Formula & Space group & System & Theory & Remark & Isotropic component of the aluminum-27 hyperfine interaction [MHz] & b(²⁷Al) = (A∥ − A_iso)/2 [MHz] \\
\hline
alpha-Al2O3 & R-3c & Zn on Al's site next to Zn on Al's site, charge -1, spin 1/2, about C1 symmetry, nucleus: Al with 6 O at 1.86 to 1.97 Å, 1.86 Å from the atom with the most spin & r2SCAN on HSE06 geometries & HSE06, which gave the structure, may spread the hole too far; the isotropic part lacks core polarization & -10.4 & 0.50 \\
aluminum nitride & - & Sr on the Al site (SrAl), charge +1, spin 1, about Cs symmetry, nucleus: Al with 4 N at 1.85 to 1.94 Å, 1.94 Å from the atom with the most spin, mean of 2 alike & DD-PBE0 on HSE06 geometries & the isotropic part lacks core polarization & -10.1 & 0.40 \\
A-type lanthanum oxide & - & Al–Al defect pair (AlLa–AlLa), charge +1, spin 1/2, about C1 symmetry, nucleus: Al with 4 O at 1.77 to 1.86 Å and 1 Al at 2.65 Å, part of the defect, 5.96 Å from the atom with the most spin & DD-PBE0 on HSE06 geometries & the isotropic part lacks core polarization & -0.04 & 0.09 \\
beta-gallium oxide & - & Al–Li defect pair (AlGa–LiGa), charge 0, spin 1, on the Ga site with 4 O at a mean 1.84 Å and the Ga site with 6 O at a mean 2.00 Å, about C1 symmetry, nucleus: Al with 6 O at 1.88 to 1.99 Å, part of the defect, 3.65 Å from the atom with the most spin & DD-PBE0 on HSE06 geometries & the isotropic part lacks core polarization & -9.73 & 0.56 \\
α-quartz GeO2 & P3121 & Al on Ge's site next to Si on Ge's site, charge 0, spin 1/2, about C1 symmetry, nucleus: Al with 4 O at 1.70 to 1.87 Å, part of the defect, 1.87 Å from the atom with the most spin & r2SCAN on HSE06 geometries & HSE06, which gave the structure, may spread the hole too far; the isotropic part lacks core polarization & -26.2 & 0.52 \\